Computed values

| compound | case | functional | remark | ΔE_TS (vs. separated reactants) [eV] | activation energy from the adsorbed state [eV] |
|---|---|---|---|---|---|
| amorphous SiO2 film surface with an areal OH density of 4.1/nm² | reaction [C8H18O3P]* + Ru(tmm)(CO)3 → [C8H18O3P]Ru(tmm)(CO)2* + CO (Ru(tmm)(CO)3 = tricarbonyl(trimethylenemethane)ruthenium) at a full inhibitor layer of octylphosphonic acid (bound by OctPO3H2 + OH* → PC8H18O3* + H2O; 4.1 per nm²), less one molecule per cell,, surface cell area 1.45 nm² | rev-vdW-DF2//r2SCAN+rVV10 | not checked against measurements; an unconfirmed saddle; one patch of a glass that a learned potential made; the reference layer relaxed to a lower form; the slab has a lower form | 1.75 | 2.27 |
| clean (110) facet of W | reaction [C4H9S]* + Ru(EtCp)2 → EtCp* + [C4H9S]Ru(EtCp) (Ru(EtCp)2 = bis(ethylcyclopentadienyl)ruthenium) at a full inhibitor layer of butanethiol (bound by BuSH → C4H9S* + ½ H2; 6.1 per nm²), less one molecule per cell,, surface cell area 1.48 nm² | r2SCAN+rVV10 | not checked against measurements; from a constrained structure, not a true saddle; the reference layer relaxed to a lower form | 5.41 | 6.00 |